Simulation summary

Q: What does DFT (r2SCAN) give for BaAg2AuZn (Imm2)?
A: The R at λ = 450 nm is 65 %, the R at λ = 550 nm is 61 %, the R at λ = 633 nm is 66 % and the R at λ = 650 nm is 67 %.

Q: What does DFT (r2SCAN) give for Cs2Rb4Au2O (I4/mmm)?
A: The R at λ = 450 nm is 8 %, the R at λ = 550 nm is 5 %, the R at λ = 633 nm is 1 % and the R at λ = 650 nm is 3 %.